Simulation summary

[PBE0] HfSiO4 [I41/amd], Al on Si's site next to interstitial H: E_bind (Al_Si (q = 0) + H_i (q = +1) -> (Al_Si–H_i) (q = +1), positive if bound) = 0.45 eV, E_bind (Al_Si (q = -1) + H_i (q = +1) -> (Al_Si–H_i) (q = 0), positive if bound) = 0.83 eV, E_bind (Al_Si (q = -1) + H_i (q = -1) -> (Al_Si–H_i) (q = -2), positive if bound) = -0.26 eV
[hybrid DFT (HSE06)] Si, P_Si-Si_i associate (remark: P_Si–Si_i(-1) has rearranged away from the named sites): E_bind (P_Si (q = +1) + Si_i (q = -1) + e⁻ -> (P_Si–Si_i) (q = -1), positive if bound) = 1.71 eV
[hybrid DFT (HSE06)] diamond (C), Sn_C-V_C associate: E_bind (Sn_C (q = 0) + V_C (q = +2) -> (Sn_C–V_C) (q = +2), positive if bound) = 9.22 eV, E_bind (Sn_C (q = 0) + V_C (q = +1) -> (Sn_C–V_C) (q = +1), positive if bound) = 9.49 eV, E_bind (Sn_C (q = 0) + V_C (q = 0) -> (Sn_C–V_C) (q = 0), positive if bound) = 9.56 eV, E_bind (Sn_C (q = 0) + V_C (q = -1) -> (Sn_C–V_C) (q = -1), positive if bound) = 9.53 eV, E_bind (Sn_C (q = 0) + V_C (q = -2) -> (Sn_C–V_C) (q = -2), positive if bound) = 11.22 eV
[hybrid DFT (HSE06)] baddeleyite-type HfO2, Al_Hf-S_O associate (remark: Al_Hf–S_O(+7) has rearranged away from the named sites; the host may rearrange around Al_Hf–S_O(+7); Al_Hf–S_O(+7) may not be converged; the host may rearrange around Al_Hf(+1); S_O(+8) may not be converged; a level of Al_Hf–S_O may be missing): E_bind (Fermi level at the host's own trapped hole's level, positive if bound) = 3.03 eV